Computed values

## indium(III) antimonide, Re_In
HSE06 results
shortest Re–Sb bond length, q = +1: 2.61 Å
distance of the Re atom from the lattice site, charge +1: 0.06 Å